DFT results

crystal, space group, case, functional, remark, result, lab value
Sn2HgAu9, C2, -, DFT (PBE), -, volume 19 Å³ per atom, -
MgCu2O3, Pmmn, "(100) surface, 8.1 Å film", PW91, -, ionization potential 4.6 eV, -
hexagonal-diamond Ge(10-11) slab, -, "17.1 Å film, hydrogen-capped", DFT-LDA, -, ionization potential 3.9 eV, -
ordered In0.5Al0.5N, P3m1, -, DFT (PBEsol), -, lattice constant a 3.307 Å; lattice constant c 5.447 Å; density 5.467 g/cm³; mean distance to the nearest neighbour 1.953 Å; mean distance from Al to its 4 nearest neighbours 1.955 Å, -
V4Ta(110) slab, C2/m, 12.2 Å film, DFT (PBE), -, mean distance to the nearest neighbour 2.477 Å; distance between the film's outermost nuclei 10.87 Å; shortest distance between two atoms 2.239 Å, -
alpha-Sn, -, -, DFT (PBE), -, Poisson's ratio (Hill average) 0.262; longitudinal speed of sound in a polycrystal 3.416 km/s; transverse speed of sound in a polycrystal 1.940 km/s; elastic Debye temperature 193.0 K, "Debye temperature 210 K (gray, calorimetric, low-temperature limit); Sn (I41/amd): Poisson's ratio 0.34 (298 K), longitudinal speed of sound 3.32 km/s (298 K), transverse speed of sound 1.7 km/s"
NbBiCs4Cl12, R-3m, -, DFT (r2SCAN), -, formation energy -1.9 eV per atom, -
AlIn2P2Sb, Imm2, "neutral In-on-Al antisite defect, 30-atom cell", DFT (r2SCAN), -, mean outward shift of the defect site's first shell of neighbours 0.147 Å; largest shift of a host atom 0.156 Å, -
CdTe, P3m1, "neutral Te vacancy, 36-atom cell, Cd-rich", DFT (PBEsol), -, formation energy 1.8 eV, -
4H-SnS2, P63mc, "sheet, 3 layers", HSEsol, -, ionization potential 7.3 eV, "SnS2 (P-3m1): ionisation energy 6.44 eV (single crystal, 300 K, slight surface contamination, possible band bending, XPS)"
Nb3Hf2, Fmmm, -, PET-MAD-S 1.6 (machine-learned potential), without LO-TO splitting, highest zone-center phonon frequency 176 cm⁻¹, -
Pb2GeSn, Pmm2, -, PW91, -, density of states within about 0.4 eV of the Fermi level 0.232 states/eV per atom, -
ilmenite-type MgSnO3, R-3, "Al substituting for Sn, 25% Al", DFT (PBEsol), -, net spin moment of the cell 1 μB; largest spin moment on one atom 0.154 μB, -
hcp Fe(0001) slab, P63/mmc, 21.1 Å film, DFT (r2SCAN), doubtful, work function 5.2 eV, Fe (Im-3m): work function 4.31 eV (average of many determinations)
Mo3NbSe8, Imm2, -, GFN1-xTB (tight binding), "doubtful: the average over energy may be far from the value at the Fermi level itself, and can even change the other way", density of states within about 0.4 eV of the Fermi level 0.319 states/eV per atom, -
vacancy-ordered double perovskite Cs2PtBr6, Fm-3m, "(110) surface, 3.9 Å film", DFT (r2SCAN), -, electron affinity 4.4 eV, -